DFT results

Q: What does DFT (r2SCAN) give for monoclinic WO3 (space group P2_1/c)?
A: The electron effective mass along [010] is 0.41 m_e, the effective electron mass along a* is 0.69 m_e and the electron effective mass along the c axis is 11 m_e.

Q: What does DFT (r2SCAN) give for tetragonal Zn2MnWN4 (space group I-42m)?
A: The effective mass of conduction electrons within the a–b plane is 1.1 m_e and the electron effective mass along the c axis is 0.44 m_e.